First-principles data

Compound, Space group, Functional, Remark, E_form [eV per atom]
GeSb2Se4, R3m, LAK, doubtful: it includes the strain energy of another functional's geometry, -0.11
ZrPd5In4, P4/mmm, r2SCAN, -, -0.59
Cu₂Mg₅Ca, No. 71, r2SCAN+rVV10, -, -0.03
HgGa2S2Se2, C2, HSE06, -, -0.65